formula; system; functional; remark; result
oxidation of the Si-Si bond in the silicon cluster model SiH(SiH3)2-SiH3 by H2O2 in aqueous solution; stepwise oxidative pathway, 1 M etchant, 4 added explicit waters; B3LYP-D4/C-PCM; this method missed its lab check; free energy difference at 25 °C between the two points that fix the ωB97M-V barrier (upper minus lower) 128.7 kJ mol⁻¹
fluorinated wurtzite ZnO(10-10), with 11.9 F per nm²; "surface O atom (bonded to 3 Zn, and to In of the adsorbate; 1.7 Å below the adsorbate-free surface's top heavy atom) beside reacted InMe3 (split into C2H6In (on F and O) and CH3 (on Zn)), coverage 0.75 per nm²"; r2SCAN+rVV10; "the surface is metastable, as it has a lower form; other products may be lower"; "shortest O-Zn bond distance 1.93 Å; O-Zn bond length (max) 2.08 Å; length of the O-In bond to the adsorbed species 2.22 Å"
adsorbate-free Si(100) with tilted dimers in a p(2×2) arrangement; band of the Si-O stretch of O bonded to Mo and Si (one mode per cell) at the reacting site after the step MoO2Cl2 → MoO2Cl* + Cl*, cell covering 1.2 square nanometres; rev-vdW-DF2; the product may have lower forms; mean bond length ⟨r⟩ of the stretching bonds 1.698 Å
amorphous InGaZnO_x (In/Ga/Zn molar ratio 2/1/3); "Zn atom (bonded to 4 O; 3.02 Å from the defect) at interstitial H (charge +1; as a hydroxyl; nearest metals Zn at 2.4 Å, In at 2.7 Å, In at 2.7 Å, Zn at 2.9 Å and Zn at 3.0 Å)"; HSE06 on r2SCAN geometries; "such values missed their lab check; a learned potential made the glass"; ⁶⁷Zn NMR quadrupolar coupling parameter C_Q 32.5 MHz